When Ca3MgB8O16 (P2_1, monoclinic) is calculated with r²SCAN, of the electrons alone, at long wavelengths, the index of refraction (n) is 1.658 and the optical birefringence is 0.080.